L10 FeNi (space group P4/mmm), (110) surface, 10.5 Å film
functional: EAM (force field)
surface energy γ: 1.70 J/m^2

VWSn(101) (space group I4/mmm), slab thickness = 6.2 Å
functional: PET-OMat-S (machine-learned potential)
surface energy γ: 1.94 J/m^2

BaPdO3(10-10) (space group P63mc), slab thickness = 14.7 Å
functional: DFT (PBEsol)
surface energy γ: 0.49 J/m^2

AgInSe2 (AISe) (space group Pna21), (100)-oriented surface, slab thickness = 14.6 Å
functional: rev-vdW-DF2
remark: doubtful: it includes the strain energy of another functional's geometry
surface energy γ: 0.37 J/m^2

La6PtZn5(010) (space group Cmmm), slab thickness = 7.8 Å
functional: SevenNet-0 (machine-learned potential)
surface energy γ: 0.57 J/m^2

Pd3Bi (space group Pmma), (100) surface, 7.0 Å film
functional: DFT (PBEsol)
surface energy γ: 1.08 J/m^2

CaTaN2(10-10) (space group R-3m), slab thickness = 4.5 Å
functional: MACE-MPA-0 (machine-learned potential)
surface energy γ: 2.29 J/m^2

BaSrCa2Sb2O(100) (space group I4mm), slab thickness = 7.2 Å
functional: DFT (PBEsol)
surface energy γ: 0.95 J/m^2

Nb2PdSi2(101) (space group P4/mbm), slab thickness = 12.7 Å
functional: DFT (r2SCAN)
surface energy γ: 2.38 J/m^2

Ti4AlSnC2(11-20) (space group P-6m2), slab thickness = 4.6 Å
functional: DFT (r2SCAN)
surface energy γ: 2.34 J/m^2

LaAu2ZnAl (space group I-4m2), (100) surface, 6.3 Å film
functional: hybrid DFT (HSE06)
remark: doubtful: it includes the strain energy of another functional's geometry
surface energy γ: 1.15 J/m^2

Ti6TaIn5(010) (space group Cmmm), slab thickness = 13.1 Å
functional: vdW-DF2
remark: doubtful: it includes the strain energy of another functional's geometry
surface energy γ: 0.85 J/m^2

RhNiP(100) (space group P4/nmm), slab thickness = 3.5 Å
functional: DFT (PBEsol)
surface energy γ: 1.91 J/m^2

InGa3PAs3(11-20) (space group R3m), slab thickness = 4.0 Å
functional: hybrid DFT (HSE06)
surface energy γ: 0.48 J/m^2

WTiSi2(100) (space group Pmn21), slab thickness = 4.0 Å
functional: DFT-LDA
remark: doubtful: it includes the strain energy of another functional's geometry
surface energy γ: 2.30 J/m^2

TaSnSe2(11-20) (space group P63/mmc), slab thickness = 8.5 Å
functional: r2SCAN+SOC
remark: doubtful: it includes the strain energy of another functional's geometry
surface energy γ: 0.83 J/m^2

MgNbCo2 (space group Fm-3m), (110) surface, 6.3 Å film
functional: hybrid DFT (HSE06)
remark: doubtful: it includes the strain energy of another functional's geometry
surface energy γ: 1.80 J/m^2

half-Heusler ThRhSb(110), slab thickness = 9.4 Å
functional: MACE-MPA-0 (machine-learned potential)
surface energy γ: 1.08 J/m^2

SrLaNiO4(100) (space group I4mm), slab thickness = 9.5 Å
functional: DFT (r2SCAN)
surface energy γ: 1.30 J/m^2

SrScHfPt2 (space group I-4m2), (100) surface, 9.1 Å film
functional: hybrid DFT (HSE06)
remark: doubtful: it includes the strain energy of another functional's geometry
surface energy γ: 1.31 J/m^2

Ta3Mo4(0001) (space group R-3m), slab thickness = 13.0 Å
functional: DFT (PBEsol)
surface energy γ: 3.75 J/m^2

Pt3In(100) (space group I4/mmm), slab thickness = 8.1 Å
functional: PET-OMat-S (machine-learned potential)
surface energy γ: 1.35 J/m^2

Ni7In3(100) (space group C2/m), slab thickness = 6.5 Å
functional: BLYP
remark: doubtful: it includes the strain energy of another functional's geometry
surface energy γ: 0.75 J/m^2

ErCuGe(11-20) (space group P63mc), slab thickness = 4.2 Å
functional: SevenNet-l3i5 (machine-learned potential)
remark: doubtful
surface energy γ: 1.40 J/m^2

IrF4 (iridium(IV) fluoride) (space group Fdd2), (010)-oriented surface, slab thickness = 11.9 Å
functional: hybrid DFT (HSE06)
surface energy γ: 0.67 J/m^2

Ni4S(001) (space group P-421c), slab thickness = 5.0 Å
functional: PET-OMat-S (machine-learned potential)
surface energy γ: 1.31 J/m^2

PdAg2GaF6(110) (space group P-1), slab thickness = 6.5 Å
functional: r2SCAN+SOC
remark: doubtful: it includes the strain energy of another functional's geometry
surface energy γ: 0.52 J/m^2

PdNi5(10-10) (space group P-62m), slab thickness = 11.3 Å
functional: DFT-LDA
remark: doubtful: it includes the strain energy of another functional's geometry
surface energy γ: 3.06 J/m^2

ordered AlP0.75As0.25(11-20) (space group P3m1), slab thickness = 9.7 Å
functional: DFT (r2SCAN)
surface energy γ: 0.89 J/m^2

Mg3Y3CuZn2(10-10) (space group P-62m), slab thickness = 19.2 Å
functional: r2SCAN+SOC
remark: doubtful: it includes the strain energy of another functional's geometry
surface energy γ: 1.32 J/m^2

MgCN2 (magnesium carbodiimide) (space group R-3m), (10-10)-oriented surface, slab thickness = 6.6 Å
functional: DFT (r2SCAN)
surface energy γ: 1.57 J/m^2

Ca2VIr3(10-10) (space group P63/mmc), slab thickness = 14.2 Å
functional: hybrid DFT (HSE06)
remark: doubtful: it includes the strain energy of another functional's geometry
surface energy γ: 1.57 J/m^2